First-principles data

Task: estimate the r2SCAN + T-matrix and Boltzmann transport result for the oxygen monovacancy (V_O) in m-HfO₂ (single-mode relaxation-time approximation at 300 K, 1×10²⁰ defects per cm³ of charge +2 on 3-coordinated O sites, excluding scattering by free carriers) (remark: this method missed its lab check on dopants that give free carriers; the defect's scattering is probably a little low; the host's anharmonic force constants fit less well than usual; a lower structure may have been missed; this charge state may not be the stable one).
Answer: frequency up to which the spectral thermal conductivity integrates to 50% of κ_lat 2.1 THz and cutoff phonon mean free path for 50% accumulation of κ_lat 38 nm

Task: estimate the r2SCAN+rVV10 result for the reaction thiophene → C4H4S* (with its ring open) on clean Ru(0001) (lateral cell area: 1.01 nm²) (remark: not checked against measurements).
Answer: E(adsorbed products) − E(separated reactants) -4.03 eV

Q: What does PBEsol on r2SCAN+rVV10 geometries give for a free-standing (110) film of 10 cation layers cut from rock salt (Fm-3m) MgO (2×2 cell, with 1 × (O replaced by 2 Cl) on each face per 50 Å² cell) (remark: not checked against measurements)?
A: The surface energy (mean of both faces, relative to the crystal and free HCl and H2O at 0 K) is 1.40 J m⁻², the energy relative to the bulk rock salt (Fm-3m) phase and free HCl and H2O at 0 K is 217.1 meV per cation, the substitution energy per O replaced with 2 Cl, relative to the clean slab, with HCl as reactant and H₂O as by-product (negative if exothermic) is -2.975 eV and the magnitude of the vacuum-level step across the film is 0.01 eV.

Task: estimate the r2SCAN on r2SCAN+rVV10 geometries result for the adsorbed product of the step O-H* + Ru(EtCp)2 → O-Ru(EtCp)* + EtCpH on hydroxyl-covered (0001) face of alpha-Al₂O₃ bearing 15.3 bridged OH groups per square nanometre (0.73 nm⁻² coverage) (remark: the product may have lower forms).
Answer: vacuum-level shift upon adsorption (vs. the adsorbate-free surface) 0.48 eV

Task: estimate the r²SCAN result for a native gallium interstitial in InGaZnO₄ (space group P2/m, no. 10) (cations ordered, energetically most favourable configuration at each charge) (remark: the same atoms are lower as another defect; not checked against measurements).
Answer: relaxation volume for q = +3, E_F at the VBM 23.8 Å^3, V_rel (q = +3, E_F = CBM) 33.3 Å^3, strain derivative of the defect formation energy, dE_f/dε, for biaxial tension in the (001) plane, q = +3, E_F at the VBM 244 meV/% and dE_f/dε (uniaxial stress ∥ [100], tensile ε > 0, q = +3, E_F = E_VBM) 34 meV/%

Task: estimate the r²SCAN result for Cl segregated at the Σ9 (221)[11̄0] symmetric tilt grain boundary in fcc Rh (substitutional at the most compressed Rh site, one solute per 0.87 nm²) (remark: this method missed its lab check).
Answer: solute binding energy relative to a substitutional site in bulk Rh, negative if bound -0.14 eV

Task: estimate the r2SCAN-D4//PBE0-D3(BJ) result for the gas-phase reaction ZrCp2Et2 → ZrCp2HEt + C2H4 (remark: not checked against measurements).
Answer: reaction enthalpy change, ΔH_rxn (298 K) 99.5 kJ/mol

Task: estimate the HSE06 result for Ca on Si's site in beta-Si3N4 (space group P63/m) (remark: the host's gap may be too narrow).
Answer: (0/-) acceptor level above the valence band 1.01 eV, (0/-) acceptor level below the conduction band 4.76 eV, (-/2-) double acceptor level above the valence band 1.80 eV and (-/2-) double acceptor level below the conduction band 3.97 eV

Task: estimate the ωB97M-V/SMD//B3LYP-D4 result for the fourth transition state in the aqueous cleavage of the Hf-O bond of Hf(OH)3-OHf(OH)3 (a cluster model of HfO2) by H2O2 (keeping its O-O bond) (3 further explicit waters, etchant at 1 mol/L, a path on which the metal first binds the new group; at this point: 2 H transfers).
Answer: Wiberg bond index of the Hf–O bond to the leaving group 0.27, IAO charge on the central Hf atom 1.68 e and intrinsic atomic orbital (IAO) charge of the departing oxygen -0.75 e

Task: estimate the ωB97M-V//ωB97X-D3(BJ) result for the gas-phase dissociative electron attachment e⁻ + Sn(NH2)2 → Sn(NH2)⁻ + NH2 (remark: not checked against measurements).
Answer: 0 K thermochemical limit for the reaction 2.70 eV

Task: estimate the r2SCAN-D4//ωB97X-D3(BJ) result for the loss of I⁻ from RuI(CO) on gas-phase electron attachment to leave neutral Ru(CO) (remark: not checked against measurements; a ground state's spin is unsure).
Answer: 0 K thermochemical limit for the reaction -0.53 eV

Q: What does RPBE at r2SCAN's lattice give for a complex of substitutional indium and substitutional nitrogen in diamond cubic Si (space group Fd3̄m, no. 227) (charge 0, C3v symmetry, local vibrational mode: the only one, 2-fold degenerate)?
A: The harmonic mode frequency ω (64-site supercell, Brillouin zone sampled at one point) is 547 cm^-1.

Task: estimate the PBE0-D3(BJ)//ωB97X-D3(BJ) result for the Ir⁻ + OAc channel in DEA to Ir(OAc) in the gas phase (remark: not checked against measurements; a ground state's spin is unsure).
Answer: 0 K thermochemical limit for the reaction 1.51 eV

Q: What does r2SCAN-D4//ωB97X-D3(BJ) give for the production of SiH₃⁻ plus Bi(SiH₃) by dissociative attachment of a free electron to vapor-phase Bi(SiH₃)₂ (remark: not checked against measurements)?
A: The 0 K thermochemical limit for the reaction is 0.59 eV.

Task: estimate the transition-state theory on ωB97M-V//r2SCAN+rVV10 result for the reaction [C4H9O3P]H* + MoO2Cl2 → [C4H9O3P]MoO2Cl* + HCl at a full inhibitor layer of butylphosphonic acid (bound by BuPO3H2 + OH* → PC4H10O3* + H2O; 3.4 per nm²) on amorphous SiO2 with 4.1 OH per nm² (1.45 nm² cell, gas at 10 Pa) (remark: not checked against measurements; a chelated product may be lower; one patch of a glass that a learned potential made; the slab has a lower form; with estimated vibrations).
Answer: log10 of the reverse rate constant in s⁻¹ at 400 °C 11.3

Q: What does PBEsol + Boltzmann transport with a constant mean free path give for α-Ga (relaxed using the r2SCAN functional, a the shortest axis and b the longest) (remark: not checked against measurements)?
A: The relative resistivity change in a transverse magnetic field (orbital effect, averaged over three axes, B times mean free path of 100 T nm) is 5.2 %, the relative resistivity change in a transverse magnetic field (orbital effect, averaged over three axes, B times mean free path of 1000 T nm) is 80 %, the longitudinal orbital MR (three-axis average, field × mean free path = 100 T nm) is 1.9 % and the longitudinal orbital MR (three-axis average, field × mean free path = 1000 T nm) is 29 %.

Task: estimate the LC-ωPBE-D3(BJ)/SMD//B3LYP-D4 with no outer waters result for Ag(H₂O)₅+ + NH₂OH = Ag(NH₂OH)(H₂O)₃+ + 2 H₂O (in water) (ligand, in any protonation state: hydroxylamine) (remark: the same calculation in ωB97M-V/SMD missed its lab check; the method's mean absolute error on like measurements is 8.8 log units; a structure keeps a stray imaginary mode).
Answer: base-10 logarithm of the binding constant K at 25 °C 6.0

Q: What does B2GP-PLYP-D3(BJ)//ωB97X-D3(BJ) give for the gas-phase dissociation InF3(PMe3) → InF3 + PMe3 (remark: not checked against measurements)?
A: The ΔE_diss(0 K) is 1.75 eV.

Q: What does harmonic transition-state theory on optB88-vdW//rev-vdW-DF2 give for the decomposition of adsorbed SiI₃OH to adsorbed SiI₂OH and adsorbed I on the silicon-terminated (101̄1) face of hexagonal MoSi₂ (remark: the same calculation in rev-vdW-DF2 missed its lab check on barriers; the surface itself rearranges)?
A: The 300 °C reverse rate constant per site at unit coverages, log10(k/s⁻¹) is -5.3.

Task: estimate the r2SCAN+rVV10 result for a full inhibitor layer of butyl(dimethylamino)dimethylsilane (bound by SiMe2(nBu)(NMe2) → SiC8H20N* + ½ H2) on clean Cu(111) (1.48 nm² supercell, coverage of 1.3 molecules/nm²) (remark: this method missed its lab check on layers' densities and losses).
Answer: layer-averaged reaction energy per molecule -0.71 eV and adsorption reaction energy of the weakest-bound molecule in the layer (negative = exothermic) -0.73 eV

Q: What does r²SCAN give for the 36 In atoms in a-InGaZnO (In:Ga:Zn = 3:1:2) (defect-free, melt-quenched sample 2) (remark: not checked against measurements; a learned potential made the glass)?
A: The initial-state σ(ΔE_B) of In 1s across atoms is 0.32 eV, the lowest In 1s binding energy relative to the mean over In atoms (initial state) is -0.49 eV and the maximum initial-state In 1s binding-energy shift relative to the mean over these atoms is 0.88 eV.

Q: What does transition-state theory on rev-vdW-DF2//r2SCAN+rVV10 give for the reaction Mo(CO)6 → Mo(CO)5* + CO* at a full inhibitor layer of acetylacetone (enol) (bound by Hacac → C5H7O2* + ½ H2; 2.7 per nm²), less one molecule per cell, on clean W(110) (surface cell area 1.48 nm², p = 10 Pa) (remark: not checked against measurements; with estimated vibrations)?
A: The E_a(from adsorbed state, 250 °C) in the Arrhenius rate law is 0.54 eV, the log10 of the surface reaction rate constant relative to the adsorbed state, k in s⁻¹, T = 250 °C is 7.9, the log10 of the reverse rate constant in s⁻¹ at 250 °C is 12.6 and the log10 of the site-normalized forward reaction rate in s⁻¹ at 250 °C, treating the reaction as irreversible is 4.2.

Q: What does r2SCAN molecular dynamics give for the carbon recoil atom in C (space group Fd3̄m, no. 227) (PKA coordinated by 4 C, 184-atom supercell, 0 K, recoil direction [-1 -0.52 -0.09], 43° from the direction to a bonded neighbor, impact parameter 0.8 Å with the C atom 2.4 Å ahead, single trajectory, PKA energy 39.1 eV)?
A: The recoil atom displacement after 2.25 fs is 0.55 Å, the recoil atom displacement after 3.17 fs is 0.75 Å, the recoil atom displacement after 5.17 fs is 1.15 Å, the recoil atom displacement after 7.45 fs is 1.55 Å, the recoil atom displacement after 10.75 fs is 1.99 Å and the recoil atom displacement after 15.98 fs is 2.22 Å.

Task: estimate the ωB97M-V//ωB97X-D3(BJ) result for gaseous SnCl2(OtBu) (name: (tert-butoxo)dichlorotin).
Answer: Cl-centred 3p character of the orbital holding the additional electron in the structurally relaxed anion 32 %, Sn-centred 5s character of the orbital holding the additional electron in the structurally relaxed anion 31 %, Sn-centred 5p character of the orbital holding the additional electron in the structurally relaxed anion 25 %, O-centred 2p character of the orbital holding the additional electron in the structurally relaxed anion 6 % and √⟨r²⟩ of the excess-electron orbital at the anion's equilibrium structure 2.2 Å

Q: What does rev-vdW-DF2//r2SCAN+rVV10 give for the reaction SiMe3(NMe2) → SiMe3* + NMe2* (SiMe3(NMe2) = (dimethylamino)trimethylsilane) on bare (100) face of TiC (lateral cell area: 1.21 nm²) (remark: r2SCAN+rVV10 missed its lab check on barriers)?
A: The activation barrier from the adsorbed state is 1.39 eV and the apparent activation energy relative to the separated reactants is 0.44 eV.

Q: What does r2SCAN+rVV10 give for the reaction Si-O + H2O → Si-OH + H-O of one molecule with one Si-O bond in borosilicate glass with four B to 15 Si (modelled as Si30B8O72) (at one 1.63 Å bond picked as typical, with the attacked Si bonded to 4 O, and the leaving O to 2 Si at an angle of 124° to the bond, at the transition state) (remark: the glass is a bond-switching model; a higher saddle may lie on the way)?
A: The Bader atomic charge Q of the attacked silicon centre is 3.26 e, the Bader charge q(O) of the leaving atom is -1.55 e, the Bader charge q of the O from the incoming molecule is -1.39 e and the Bader charge q(H) of the transferred atom is 0.67 e.

Task: estimate the optB88-vdW//rev-vdW-DF2 result for the reaction MoCp(CO)2(NO)(g) + 3 H2O(g) → Mo(s) + HCN(g) + 6 CO(g) + 5 H2(g) (remark: this method missed its lab check, putting depositions too far uphill).
Answer: ZPE-uncorrected reaction energy (electronic energies only) 7.47 eV, thermodynamic driving force as ΔG of reaction at 200 °C, each gas at 1 bar 0.84 eV, thermodynamic driving force as ΔG of reaction at 300 °C, each gas at 1 bar -0.27 eV and thermodynamic driving force as ΔG of reaction at 400 °C, each gas at 1 bar -1.38 eV

Task: estimate the optB88-vdW//r2SCAN+rVV10 result for bis(tert-butylimido)bis(dimethylamido)molybdenum adsorbed on a full inhibitor layer of butanethiol (bound by BuSH → C4H9S* + ½ H2; 5.6 per nm²), less one molecule per cell, on bare TiN(100) (1.78 nm² cell) (remark: not checked against measurements; its electronic state is in doubt; the reference layer relaxed to a lower form).
Answer: molecular ΔE_ads (negative for binding) -0.99 eV

Q: What does DD-RSH-CAM give for nitrogen in an interstitial position in c-In₂O₃?
A: The d_min(N–O), q = +3 is 1.23 Å, the d_min(N–O), q = +2 is 1.32 Å, the d_min(N–O), q = +1 is 1.23 Å and the d_min(N–O), q = 0 is 1.33 Å.

Q: What does GGA-PBEsol give for In-doped tetragonal (P42/nmc) ZrO₂ with In on 6.25% of cation sites and compensating vacancies on 1.56% of O sites (on a (111) polar-phase template at +2% epitaxial strain, in its own energetically favored orientation, one Zr₃₀In₂O₆₃ quasirandom configuration) (remark: the same calculation in r2SCAN+rVV10 missed its lab check; the tetragonal cell is distorted, and is tetragonal only on average)?
A: The mean static k value at fixed strain is 36.6, the out-of-plane static dielectric constant (constant strain, fourfold axis ~55° from the surface normal) is 28.3, the lowest principal static κ at fixed strain is 20.8, the middle principal static relative permittivity at fixed strain is 33.9 and the largest principal static dielectric constant at fixed strain is 55.0.

Q: What does ωB97M-V/SMD//B3LYP-D4 give for the second transition state in the aqueous cleavage of the Si-Si bond of Si(OH)3-SiH3 (a cluster model of silicon) by water (helped by HF) (3 further explicit waters, etchant at 1 mol/L, associative path; at this point: Si-Si breaks and 5 H transfers)?
A: The Wiberg bond index (WBI) for the Si-Si bond to the departing group is 0.29, the IAO charge on the central Si atom is 1.84 e and the intrinsic atomic orbital (IAO) charge of the departing silicon is -0.23 e.

Task: estimate the GGA-PBEsol result for the polar Pca2₁ phase of Hf₀.₅Zr₀.₅O₂ with 12.5 cat.% Ce (one Hf₁₄Zr₁₄Ce₄O₆₄ quasi-random supercell as a single-domain (001) film, equibiaxial strain of -2%, Voigt axes set with 1 on the long axis and 3 on the polarization vector counted from the fluorite structure) (remark: not checked against measurements).
Answer: piezoelectric constant e33 -0.85 C/m2, piezoelectric constant e31 -0.55 C/m2, piezoelectric constant e32 -1.47 C/m2, piezoelectric constant e15 0.07 C/m2 and piezoelectric constant e24 0.85 C/m2